Relaxed structures from a DFT study of an O dangling bond (backed by one Al and one H) near the interface of amorphous Al2O3 on monolayer WSe2

They can include metastable forms and reference structures, such as a clean host or a free molecule. Learned potentials proposed many of the starting structures, and made any amorphous part.

A reaction's end (Al64H10O100Se32W16), relaxed in r2SCAN+rVV10:
222
Lattice="13.1978 0 0 0 11.4296 0 0 0 19.3007" pbc="T T T"
Se 3.861 0.724 1.63
Se 7.168 0.732 1.642
Se 5.514 3.564 1.646
Se 3.857 6.411 1.604
Se 7.168 6.419 1.623
Se 2.198 9.29 1.618
Se 5.508 9.296 1.602
Se 8.816 9.301 1.625
Se 12.103 9.306 1.641
Se 0.568 0.714 1.66
Se 10.459 0.74 1.672
Se 2.222 3.559 1.656
Se 8.803 3.585 1.679
Se 12.061 3.592 1.73
Se 0.539 6.452 1.662
Se 10.454 6.452 1.682
W 0.566 2.63 3.328
W 3.863 2.619 3.319
W 7.158 2.626 3.331
W 2.212 5.48 3.295
W 5.507 5.481 3.293
W 8.8 5.49 3.331
W 12.102 5.502 3.349
W 0.554 8.347 3.306
W 3.862 8.319 3.26
W 7.153 8.335 3.272
W 10.457 8.359 3.316
W 2.226 11.191 3.299
W 5.509 11.195 3.291
W 8.802 11.193 3.314
W 12.117 11.199 3.322
W 10.436 2.633 3.362
Se 2.237 9.267 4.939
Se 5.491 9.275 4.93
Se 0.586 0.72 4.96
Se 3.869 0.71 4.976
Se 7.148 0.709 4.978
Se 10.452 0.709 4.989
Se 2.218 3.589 4.987
Se 5.502 3.587 4.984
Se 8.786 3.592 5.019
Se 12.113 3.586 5.015
Se 0.573 6.436 4.98
Se 3.858 6.431 4.95
Se 7.139 6.452 4.964
Se 10.45 6.465 4.992
Se 8.78 9.276 4.952
Se 12.112 9.3 4.983
H 1.478 8.168 7.125
H 1.748 11.209 7.123
H 9.572 6.311 7.46
O 12.373 0.642 7.67
H 7.484 8.552 7.733
O 9.732 10.31 7.748
O 7 9.395 7.783
O 1.512 10.567 7.806
O 1.429 2.253 7.889
O 9.484 5.488 7.946
Al 10.65 0.445 8.009
O 1.368 7.703 7.969
O 6.899 6.171 8.135
O 4.256 7.548 8.087
O 9.125 1.178 8.21
O 6.644 0.498 8.303
O 11.689 3.292 8.345
O 7.096 3.434 8.304
O 12.065 6.059 8.325
O 12.171 9.025 8.332
O 4.31 1.974 8.377
Al 12.998 2.221 8.439
Al 8.059 10.926 8.356
O 4.418 4.775 8.507
Al 5.35 8.976 8.471
O 4.25 10.342 8.587
Al 13.03 10.622 8.592
Al 5.4 3.336 8.681
Al 12.907 7.445 8.699
Al 10.951 4.796 8.828
Al 7.968 5.001 8.809
Al 5.39 6.347 8.877
Al 5.079 0.454 8.968
Al 2.764 7.374 9.013
Al 10.597 9.489 9.039
Al 2.638 2.051 9.055
Al 8.28 2.376 9.096
Al 2.48 10.318 9.361
O 9.338 3.74 9.527
O 11.381 11.072 9.627
O 2.318 5.89 9.818
O 5.956 8.056 9.812
O 9.787 8.24 9.863
O 2.731 0.52 9.999
O 0.757 10.129 10.022
O 8.385 10.514 10.092
O 13.183 1.763 10.206
Al 3.617 4.655 10.165
O 2.923 8.707 10.196
O 2.49 3.229 10.401
O 5.304 3.414 10.509
O 0.138 7.46 10.455
O 7.753 1.773 10.634
O 10.666 5.537 10.64
O 4.93 5.953 10.632
O 5.124 0.651 10.711
O 7.617 5.055 10.653
Al 11.971 0.754 11.125
Al 1.028 6.01 11.095
Al 8.545 8.989 11.105
O 0.083 4.485 11.243
Al 9.253 4.464 11.227
Al 10.715 7.285 11.265
Al 8.575 0.312 11.433
Al 0.005 9.238 11.365
Al 6.16 1.838 11.535
Al 0.927 2.823 11.481
Al 5.773 7.691 11.489
Al 3.545 0.631 11.645
O 10.258 0.957 11.639
Al 6.036 4.777 11.571
O 11.477 8.887 11.689
O 9.101 7.483 11.964
Al 3.02 8.69 11.986
O 6.919 8.957 12.014
O 10.464 3.5 12.143
Al 11.749 4.75 12.161
O 12.652 10.863 12.227
O 3.634 10.382 12.385
O 7.08 0.458 12.548
O 1.898 1.032 12.524
O 2.056 6.24 12.452
O 1.338 8.897 12.526
O 9.094 10.117 12.473
O 12.581 1.879 12.623
O 6.625 3.316 12.629
O 6.467 6.384 12.628
O 11.696 6.504 12.637
O 4.408 7.82 12.627
O 4.34 1.912 12.777
O 1.826 3.487 13.037
O 4.543 4.797 13.009
O 8.774 5.131 13.116
Al 10.853 10.034 13.053
Al 10.616 1.952 13.206
Al 8.129 6.77 13.153
Al 0.343 0.537 13.452
Al 7.399 9.683 13.595
Al 2.666 5.144 13.688
O 8.759 2.23 13.763
O 12.248 4.317 13.816
Al 5.033 6.499 13.797
Al 2.769 1.99 13.872
Al 5.228 3.24 13.898
Al 7.972 3.792 13.87
O 10.829 0.114 14.031
Al 7.541 1.027 14.133
Al 3.988 10.412 14.115
Al 0.518 3.586 14.346
Al 11.84 7.106 14.267
O 7.93 8.062 14.343
Al 1.221 9.015 14.262
O 11.001 8.724 14.358
O 5.616 9.99 14.611
O 0.535 10.59 14.682
O 3.367 0.492 14.846
O 0.975 1.901 14.833
O 6.588 4.343 14.847
O 3.598 6.224 14.822
O 2.919 9.134 14.823
O 7.966 10.899 14.783
O 6.174 1.84 14.917
O 3.7 3.232 14.928
O 0.247 7.693 14.906
O 11.02 2.357 14.963
O 1.437 4.946 15.006
Al 11.251 4.097 15.317
O 5.882 6.99 15.441
O 11.139 5.986 15.458
Al 10.672 0.688 15.714
O 9.461 4.211 15.933
Al 7.606 7.673 16.084
Al 10.603 8.986 16.103
O 12.841 3.648 16.246
Al 4.435 6.47 16.334
O 8.992 1.242 16.393
Al 5.805 10.182 16.392
O 12.282 0.557 16.502
Al 6.668 4.737 16.549
O 9.456 7.743 16.525
O 9.967 10.516 16.531
Al 0.239 10.622 16.51
Al 8.276 10.947 16.536
Al 3.254 0.564 16.62
Al 0.311 1.891 16.634
Al 3.073 9.002 16.642
Al 6.127 1.801 16.692
Al 3.681 3.521 16.685
Al 0.934 4.863 16.687
Al 9.702 5.968 16.662
Al 0.233 7.872 16.724
O 7.221 9.252 16.817
O 7.813 6.016 16.87
O 12.196 9.124 16.858
O 4.108 10.43 16.949
Al 9.007 2.857 17.018
O 4.896 4.835 16.979
O 1.389 9.228 16.977
O 6.636 0.187 17.076
O 1.549 0.548 17.054
O 4.377 1.91 17.143
O 7.194 3.143 17.251
O 2.092 3.678 17.308
O 0.449 6.345 17.409
O 3.789 7.649 17.35
O 10.549 5.498 18.134
O 10.261 2.869 18.238
H 11.419 5.901 18.236
H 11.811 2.311 18.342
O 12.809 2.121 18.388
H 10.475 3.82 18.412
H 13.182 2.834 18.923
H 0.14 4.682 18.947
H 0.818 4.368 18.977

A reaction's end (Al64H10O100Se32W16), relaxed in r2SCAN+rVV10:
222
Lattice="13.1978 0 0 0 11.4296 0 0 0 19.3007" pbc="T T T"
Se 3.893 0.735 1.63
Se 7.201 0.743 1.642
Se 5.547 3.574 1.647
Se 3.89 6.421 1.604
Se 7.202 6.429 1.623
Se 2.23 9.301 1.618
Se 5.541 9.307 1.602
Se 8.85 9.312 1.626
Se 12.136 9.318 1.643
Se 0.6 0.726 1.661
Se 10.491 0.75 1.674
Se 2.253 3.57 1.657
Se 8.835 3.596 1.681
Se 12.092 3.603 1.733
Se 0.572 6.463 1.664
Se 10.488 6.463 1.684
W 0.599 2.641 3.33
W 3.895 2.63 3.32
W 7.19 2.637 3.332
W 2.246 5.491 3.296
W 5.54 5.492 3.294
W 8.834 5.502 3.333
W 3.894 8.33 3.26
W 7.186 8.345 3.271
W 0.588 8.358 3.308
W 10.49 8.37 3.318
W 2.258 11.202 3.299
W 5.542 11.207 3.291
W 8.833 11.204 3.314
W 12.149 11.21 3.324
W 10.467 2.644 3.365
W 12.135 5.513 3.352
Se 2.271 9.278 4.94
Se 5.523 9.286 4.929
Se 0.619 0.731 4.962
Se 3.902 0.721 4.976
Se 7.18 0.719 4.979
Se 10.482 0.719 4.991
Se 2.251 3.599 4.988
Se 5.534 3.598 4.985
Se 8.817 3.603 5.021
Se 12.146 3.596 5.018
Se 0.607 6.447 4.981
Se 3.892 6.442 4.95
Se 7.172 6.464 4.965
Se 10.483 6.476 4.996
Se 8.811 9.286 4.953
Se 12.146 9.311 4.985
H 1.47 8.175 7.128
H 1.739 11.21 7.124
H 9.565 6.316 7.462
O 12.369 0.642 7.67
H 7.479 8.553 7.735
O 9.726 10.312 7.747
O 6.994 9.397 7.784
O 1.505 10.565 7.806
O 1.421 2.255 7.889
O 9.476 5.491 7.945
Al 10.645 0.447 8.007
O 1.36 7.706 7.969
O 6.89 6.17 8.132
O 4.248 7.549 8.087
O 9.12 1.18 8.207
O 6.638 0.5 8.302
O 11.681 3.291 8.343
O 7.089 3.435 8.301
O 12.059 6.058 8.325
O 12.163 9.025 8.334
O 4.303 1.974 8.376
Al 12.991 2.222 8.44
Al 8.053 10.928 8.355
O 4.41 4.775 8.506
Al 5.344 8.976 8.471
O 4.244 10.342 8.587
Al 13.023 10.622 8.592
Al 5.393 3.336 8.679
Al 12.898 7.445 8.7
Al 10.943 4.796 8.826
Al 7.961 5.002 8.807
Al 5.381 6.347 8.876
Al 5.072 0.454 8.967
Al 2.756 7.375 9.013
Al 10.589 9.49 9.04
Al 2.632 2.052 9.054
Al 8.273 2.376 9.093
Al 2.473 10.318 9.361
O 9.33 3.742 9.524
O 11.373 11.074 9.627
O 2.309 5.89 9.816
O 5.949 8.055 9.812
O 9.777 8.24 9.861
O 2.724 0.521 9.998
O 0.749 10.13 10.023
O 8.379 10.515 10.091
O 13.175 1.764 10.207
Al 3.607 4.657 10.162
O 2.916 8.707 10.196
O 2.485 3.229 10.401
O 5.299 3.412 10.507
O 0.13 7.461 10.455
O 7.747 1.775 10.632
O 10.658 5.538 10.639
O 4.92 5.952 10.631
O 5.116 0.653 10.711
O 7.609 5.056 10.652
Al 11.962 0.755 11.124
Al 1.019 6.01 11.094
Al 8.537 8.99 11.103
O 0.075 4.484 11.243
Al 9.245 4.465 11.225
Al 10.705 7.284 11.264
Al 8.567 0.313 11.432
Al 13.194 9.237 11.364
Al 6.153 1.841 11.531
Al 0.922 2.82 11.482
Al 5.765 7.693 11.489
Al 3.537 0.633 11.644
O 10.249 0.957 11.638
Al 6.028 4.777 11.57
O 11.468 8.887 11.686
O 9.092 7.484 11.963
Al 3.01 8.69 11.986
O 6.91 8.959 12.013
O 10.455 3.501 12.142
Al 11.741 4.75 12.16
O 12.641 10.863 12.227
O 3.623 10.384 12.384
O 7.072 0.46 12.546
O 1.885 1.037 12.52
O 2.048 6.241 12.451
O 1.329 8.897 12.526
O 9.085 10.118 12.472
O 12.568 1.878 12.624
O 6.616 3.317 12.628
O 6.458 6.385 12.626
O 11.687 6.504 12.637
O 4.4 7.821 12.626
O 4.329 1.913 12.776
O 1.817 3.489 13.038
O 4.535 4.798 13.008
O 8.765 5.132 13.116
Al 10.845 10.035 13.052
Al 10.608 1.952 13.206
Al 8.12 6.77 13.152
Al 0.332 0.538 13.453
Al 7.391 9.684 13.594
Al 2.657 5.146 13.688
O 8.751 2.231 13.763
O 12.239 4.317 13.815
Al 5.024 6.499 13.795
Al 2.76 1.992 13.871
Al 5.219 3.241 13.897
Al 7.963 3.793 13.869
O 10.82 0.114 14.031
Al 7.532 1.028 14.131
Al 3.978 10.413 14.114
Al 0.509 3.588 14.346
Al 11.83 7.106 14.267
O 7.921 8.063 14.341
Al 1.211 9.016 14.262
O 10.992 8.725 14.356
O 5.606 9.992 14.61
O 0.525 10.591 14.682
O 3.356 0.493 14.844
O 0.964 1.902 14.832
O 6.579 4.343 14.845
O 3.59 6.225 14.821
O 2.91 9.135 14.822
O 7.956 10.9 14.782
O 6.165 1.84 14.916
O 3.691 3.234 14.927
O 0.237 7.694 14.906
O 11.01 2.357 14.964
O 1.428 4.948 15.006
Al 11.242 4.097 15.317
O 5.873 6.992 15.438
O 11.131 5.986 15.459
Al 10.662 0.688 15.713
O 9.451 4.212 15.932
Al 7.597 7.674 16.081
Al 10.593 8.986 16.101
O 12.833 3.648 16.246
Al 4.427 6.472 16.332
O 8.983 1.242 16.393
Al 5.795 10.182 16.39
O 12.272 0.557 16.503
Al 6.659 4.737 16.548
O 9.447 7.743 16.522
O 9.957 10.516 16.53
Al 0.23 10.623 16.51
Al 8.266 10.947 16.535
Al 3.244 0.565 16.618
Al 0.301 1.892 16.633
Al 3.063 9.003 16.642
Al 6.118 1.801 16.691
Al 3.673 3.522 16.684
Al 0.926 4.864 16.687
Al 9.691 5.969 16.661
Al 0.223 7.873 16.724
O 7.212 9.253 16.815
O 7.803 6.017 16.868
O 12.186 9.125 16.856
O 4.098 10.431 16.947
Al 8.999 2.857 17.017
O 4.888 4.837 16.977
O 1.379 9.228 16.977
O 6.626 0.187 17.075
O 1.54 0.549 17.052
O 4.368 1.911 17.142
O 7.185 3.143 17.25
O 2.085 3.679 17.306
O 3.782 7.651 17.349
O 0.442 6.346 17.409
O 10.53 5.498 18.138
O 10.256 2.869 18.234
H 11.401 5.897 18.245
H 11.804 2.312 18.34
O 12.803 2.122 18.388
H 10.467 3.82 18.41
H 13.176 2.835 18.923
H 0.83 4.364 18.974
H 0.161 4.697 18.956

A reaction's end (Al64H10O100Se32W16), relaxed in HSE06+D3(BJ):
222
Lattice="13.1978 0 0 0 11.4296 0 0 0 19.3007" pbc="T T T"
Se 0.602 0.668 1.705
Se 3.9 0.674 1.683
Se 7.205 0.68 1.697
Se 10.494 0.688 1.724
Se 2.26 3.511 1.704
Se 5.554 3.512 1.7
Se 8.84 3.531 1.73
Se 0.579 6.402 1.713
Se 3.897 6.361 1.658
Se 7.206 6.367 1.677
Se 10.494 6.397 1.73
Se 2.236 9.24 1.672
Se 5.546 9.245 1.66
Se 8.853 9.249 1.68
Se 12.142 9.255 1.693
Se 12.105 3.542 1.772
W 2.251 5.429 3.333
W 5.546 5.43 3.334
W 0.593 8.296 3.346
W 3.897 8.269 3.303
W 7.191 8.283 3.314
W 2.261 11.143 3.335
W 5.546 11.144 3.333
W 0.605 2.581 3.362
W 3.9 2.569 3.356
W 7.196 2.574 3.371
W 10.477 2.583 3.396
W 8.84 5.438 3.368
W 12.142 5.45 3.384
W 10.495 8.306 3.353
W 8.838 11.141 3.354
W 12.154 11.149 3.358
Se 0.622 0.672 4.981
Se 3.904 0.66 4.999
Se 7.186 0.656 5.004
Se 10.489 0.659 5.011
Se 2.256 3.539 5.009
Se 5.539 3.535 5.008
Se 8.826 3.54 5.04
Se 12.153 3.534 5.032
Se 0.613 6.385 5.003
Se 3.896 6.38 4.976
Se 7.179 6.399 4.989
Se 10.489 6.412 5.014
Se 2.273 9.221 4.965
Se 5.528 9.223 4.957
Se 8.82 9.222 4.98
Se 12.149 9.249 5.004
H 1.466 8.17 7.131
H 1.719 11.21 7.123
H 9.551 6.312 7.461
O 12.357 0.666 7.684
H 7.464 8.58 7.747
O 6.981 9.417 7.802
O 9.719 10.322 7.759
O 1.492 10.58 7.814
O 1.41 2.272 7.903
Al 10.638 0.45 8.008
O 9.466 5.499 7.955
O 1.352 7.713 7.973
O 6.881 6.172 8.145
O 4.238 7.558 8.087
O 9.12 1.192 8.21
O 6.636 0.514 8.316
O 7.085 3.442 8.305
O 12.035 6.101 8.333
O 12.161 9.051 8.347
O 4.299 1.988 8.374
O 11.695 3.334 8.356
Al 8.049 10.945 8.368
Al 12.983 2.245 8.45
O 4.405 4.783 8.502
Al 5.328 8.987 8.472
O 4.24 10.359 8.587
Al 13.015 10.647 8.605
Al 5.39 3.349 8.68
Al 12.894 7.471 8.708
Al 10.941 4.825 8.83
Al 7.952 5.007 8.815
Al 5.373 6.357 8.877
Al 5.066 0.47 8.966
Al 2.75 7.39 9.015
Al 2.628 2.07 9.052
Al 8.272 2.388 9.092
Al 10.588 9.512 9.052
Al 2.468 10.338 9.358
O 9.323 3.754 9.529
O 11.371 11.092 9.632
O 2.308 5.906 9.815
O 5.926 8.062 9.806
O 9.789 8.261 9.875
O 2.727 0.539 9.992
O 0.748 10.152 10.027
O 8.392 10.526 10.095
O 13.167 1.783 10.212
Al 3.603 4.67 10.152
O 2.91 8.73 10.188
O 2.481 3.247 10.394
O 5.296 3.42 10.499
O 0.134 7.475 10.457
O 7.751 1.779 10.627
O 10.654 5.552 10.643
O 4.913 5.954 10.623
O 5.111 0.668 10.708
O 7.604 5.061 10.652
Al 11.962 0.773 11.13
Al 1.021 6.021 11.094
Al 8.555 9.006 11.108
O 0.073 4.5 11.244
Al 9.242 4.483 11.224
Al 10.709 7.299 11.27
Al 8.574 0.327 11.428
Al 13.196 9.252 11.361
Al 6.159 1.848 11.514
Al 0.919 2.838 11.475
Al 5.766 7.71 11.48
Al 3.534 0.655 11.636
O 10.25 0.975 11.637
Al 6.018 4.784 11.556
O 11.477 8.899 11.693
O 9.097 7.496 11.961
Al 3.014 8.72 11.974
O 6.922 8.968 11.994
O 10.449 3.52 12.144
Al 11.737 4.762 12.156
O 12.639 10.878 12.223
O 2.049 6.235 12.445
O 3.619 10.407 12.371
O 7.076 0.468 12.529
O 1.881 1.055 12.506
O 1.334 8.908 12.515
O 9.093 10.133 12.469
O 12.565 1.889 12.618
O 6.61 3.318 12.606
O 6.449 6.401 12.604
O 11.685 6.513 12.635
O 4.397 7.839 12.604
O 4.319 1.927 12.764
O 1.812 3.496 13.028
O 4.539 4.805 12.988
Al 10.853 10.052 13.046
O 8.746 5.145 13.096
Al 8.106 6.784 13.13
Al 10.607 1.969 13.198
Al 0.334 0.556 13.439
Al 7.394 9.701 13.572
Al 2.657 5.146 13.677
Al 2.755 2.008 13.849
O 8.746 2.245 13.751
Al 7.949 3.799 13.832
O 12.237 4.324 13.808
Al 5.016 6.504 13.767
Al 5.213 3.248 13.872
O 10.82 0.131 14.017
Al 7.527 1.044 14.109
Al 3.973 10.437 14.096
Al 1.21 9.032 14.247
Al 0.507 3.596 14.336
Al 11.827 7.123 14.257
O 7.913 8.079 14.315
O 10.996 8.742 14.346
O 5.602 10.018 14.578
O 0.526 10.606 14.66
O 3.349 0.513 14.821
O 0.957 1.91 14.813
O 6.577 4.348 14.813
O 3.592 6.23 14.797
O 2.909 9.155 14.794
O 7.948 10.919 14.759
O 6.161 1.853 14.888
O 3.688 3.25 14.903
O 0.234 7.712 14.886
O 11.007 2.369 14.956
O 1.428 4.954 14.988
Al 11.243 4.11 15.304
O 11.134 5.999 15.445
O 5.874 6.996 15.402
Al 10.656 0.697 15.695
O 9.464 4.228 15.921
Al 7.596 7.691 16.049
Al 10.594 9 16.085
O 12.845 3.654 16.228
Al 4.435 6.485 16.3
O 8.987 1.252 16.379
Al 5.798 10.208 16.351
O 12.267 0.557 16.481
Al 6.666 4.753 16.508
O 9.444 7.758 16.491
O 9.95 10.527 16.507
Al 0.23 10.63 16.48
Al 8.264 10.964 16.506
Al 3.239 0.587 16.589
Al 0.282 1.891 16.605
Al 9.691 5.984 16.64
Al 3.068 9.022 16.607
Al 6.118 1.819 16.659
Al 3.682 3.545 16.656
Al 0.934 4.877 16.669
Al 0.224 7.882 16.7
O 7.803 6.034 16.827
O 12.189 9.136 16.838
O 7.205 9.271 16.78
O 4.9 4.854 16.946
O 1.382 9.238 16.941
O 4.098 10.453 16.908
O 6.626 0.206 17.045
O 1.535 0.566 17.026
Al 9.002 2.871 16.992
O 4.368 1.928 17.11
O 7.187 3.158 17.212
O 2.113 3.733 17.3
O 3.791 7.672 17.303
O 0.439 6.356 17.384
O 10.51 5.531 18.128
O 10.232 2.892 18.23
H 11.386 5.909 18.223
H 11.799 2.324 18.331
O 12.789 2.133 18.369
H 10.433 3.84 18.401
H 13.165 2.842 18.9
H 0.868 4.348 18.981
H 0.198 4.682 18.997

A reaction's end (Al64H10O100Se32W16), relaxed in HSE06+D3(BJ):
222
Lattice="13.1978 0 0 0 11.4296 0 0 0 19.3007" pbc="T T T"
Se 0.587 0.68 1.704
Se 3.884 0.686 1.683
Se 7.188 0.692 1.696
Se 10.477 0.7 1.721
Se 2.245 3.522 1.704
Se 5.537 3.525 1.699
Se 8.824 3.543 1.728
Se 0.562 6.414 1.711
Se 3.88 6.373 1.657
Se 7.189 6.38 1.676
Se 10.476 6.41 1.727
Se 2.219 9.252 1.671
Se 5.529 9.257 1.659
Se 8.836 9.262 1.678
Se 12.125 9.268 1.691
Se 12.089 3.554 1.769
W 2.234 5.442 3.331
W 5.529 5.442 3.333
W 0.576 8.309 3.343
W 3.881 8.281 3.302
W 7.175 8.295 3.313
W 2.245 11.155 3.334
W 5.53 11.157 3.333
W 0.589 2.593 3.36
W 3.884 2.581 3.356
W 7.18 2.587 3.369
W 10.461 2.595 3.394
W 8.823 5.45 3.366
W 12.125 5.462 3.381
W 10.478 8.319 3.351
W 8.822 11.154 3.353
W 12.137 11.161 3.356
Se 0.606 0.684 4.979
Se 3.888 0.672 4.998
Se 7.17 0.669 5.003
Se 10.474 0.672 5.009
Se 5.523 3.548 5.008
Se 12.136 3.547 5.03
Se 2.239 3.551 5.008
Se 8.811 3.552 5.038
Se 0.595 6.397 5
Se 3.879 6.392 4.975
Se 7.163 6.411 4.987
Se 10.472 6.425 5.011
Se 2.256 9.233 4.964
Se 5.511 9.235 4.956
Se 8.804 9.235 4.978
Se 12.132 9.261 5.002
H 1.469 8.17 7.127
H 1.722 11.216 7.123
H 9.555 6.314 7.461
O 12.359 0.668 7.683
H 7.467 8.578 7.747
O 6.984 9.415 7.802
O 9.723 10.323 7.758
O 1.496 10.585 7.813
O 1.415 2.272 7.902
Al 10.641 0.451 8.008
O 9.47 5.501 7.955
O 1.356 7.716 7.972
O 6.885 6.173 8.145
O 4.241 7.558 8.085
O 9.123 1.192 8.209
O 6.639 0.512 8.315
O 7.09 3.442 8.304
O 12.039 6.103 8.331
O 12.165 9.052 8.345
O 4.304 1.988 8.373
Al 12.987 2.246 8.449
O 11.701 3.336 8.356
Al 8.052 10.945 8.368
O 4.409 4.781 8.5
Al 5.331 8.987 8.471
O 4.242 10.358 8.585
Al 13.019 10.648 8.604
Al 5.395 3.348 8.679
Al 12.897 7.472 8.707
Al 10.946 4.827 8.83
Al 7.957 5.008 8.815
Al 5.376 6.357 8.877
Al 5.069 0.469 8.966
Al 2.753 7.392 9.014
Al 2.633 2.07 9.051
Al 8.278 2.39 9.092
Al 10.592 9.513 9.051
Al 2.471 10.339 9.357
O 9.328 3.755 9.529
O 11.374 11.093 9.631
O 2.311 5.907 9.812
O 5.926 8.062 9.807
O 9.795 8.261 9.875
O 2.732 0.539 9.991
O 0.752 10.153 10.026
Al 3.606 4.672 10.15
O 8.399 10.527 10.094
O 13.172 1.784 10.21
O 2.913 8.73 10.187
O 2.485 3.248 10.393
O 5.303 3.417 10.498
O 0.139 7.476 10.456
O 7.757 1.779 10.625
O 10.659 5.553 10.643
O 4.916 5.95 10.621
O 5.117 0.667 10.707
O 7.609 5.062 10.651
Al 11.968 0.774 11.13
Al 1.025 6.022 11.093
Al 8.563 9.007 11.109
O 0.077 4.501 11.243
Al 9.247 4.485 11.224
Al 10.716 7.3 11.27
Al 8.58 0.328 11.427
Al 0.004 9.254 11.361
Al 6.164 1.848 11.511
Al 0.922 2.84 11.474
Al 5.772 7.713 11.481
Al 3.54 0.654 11.636
O 10.256 0.977 11.637
Al 6.023 4.784 11.554
O 11.482 8.9 11.692
O 9.103 7.497 11.962
Al 3.019 8.72 11.973
O 6.929 8.97 11.993
O 10.454 3.522 12.144
Al 11.742 4.763 12.156
O 12.644 10.879 12.223
O 2.055 6.235 12.442
O 3.626 10.406 12.371
O 7.082 0.469 12.528
O 1.888 1.052 12.507
O 1.339 8.909 12.514
O 9.099 10.134 12.469
O 12.573 1.892 12.617
O 6.615 3.318 12.606
O 6.454 6.402 12.602
O 11.691 6.514 12.634
O 4.402 7.839 12.603
O 4.325 1.927 12.763
O 1.818 3.496 13.026
O 4.545 4.805 12.987
Al 10.859 10.054 13.046
O 8.751 5.146 13.095
Al 8.111 6.785 13.13
Al 10.612 1.97 13.199
Al 0.341 0.558 13.439
Al 7.4 9.702 13.572
Al 2.663 5.146 13.674
Al 2.76 2.008 13.849
O 8.751 2.246 13.751
Al 7.952 3.799 13.83
O 12.243 4.325 13.808
Al 5.022 6.504 13.765
Al 5.218 3.248 13.871
O 10.826 0.133 14.017
Al 7.531 1.045 14.108
Al 3.979 10.437 14.095
Al 1.216 9.034 14.247
Al 0.513 3.596 14.334
Al 11.833 7.125 14.257
O 7.919 8.08 14.314
O 11.002 8.743 14.346
O 5.608 10.019 14.577
O 0.532 10.607 14.66
O 3.356 0.514 14.821
O 0.963 1.911 14.814
O 6.582 4.348 14.812
O 3.597 6.231 14.795
O 2.915 9.157 14.794
O 7.955 10.92 14.759
O 6.167 1.854 14.888
O 3.693 3.25 14.902
O 0.24 7.714 14.886
O 11.013 2.37 14.955
O 1.433 4.954 14.986
Al 11.249 4.112 15.304
O 11.14 6.001 15.446
O 5.88 6.995 15.4
Al 10.664 0.699 15.695
O 9.473 4.23 15.924
Al 7.602 7.692 16.049
Al 10.601 9.001 16.085
O 12.85 3.656 16.228
Al 4.44 6.485 16.299
O 8.995 1.254 16.381
Al 5.804 10.21 16.35
O 12.275 0.56 16.481
Al 6.67 4.754 16.506
O 9.45 7.76 16.491
O 9.957 10.528 16.507
Al 0.237 10.633 16.48
Al 8.271 10.966 16.506
Al 3.246 0.587 16.589
Al 0.29 1.894 16.607
Al 9.697 5.986 16.641
Al 3.074 9.023 16.607
Al 6.125 1.821 16.658
Al 3.686 3.545 16.655
Al 0.94 4.877 16.667
Al 0.231 7.884 16.7
O 7.809 6.035 16.826
O 12.196 9.137 16.839
O 7.211 9.272 16.78
O 4.904 4.854 16.945
O 1.388 9.24 16.941
O 4.105 10.453 16.908
O 6.633 0.208 17.045
O 1.542 0.567 17.027
Al 9.008 2.873 16.993
O 4.374 1.929 17.109
O 7.193 3.16 17.211
O 2.116 3.728 17.297
O 3.797 7.672 17.302
O 0.449 6.358 17.383
O 10.512 5.536 18.132
O 10.238 2.895 18.232
H 11.388 5.914 18.231
H 11.802 2.327 18.33
O 12.792 2.138 18.369
H 10.438 3.844 18.404
H 13.167 2.849 18.899
H 0.871 4.353 18.983
H 0.201 4.686 18.997
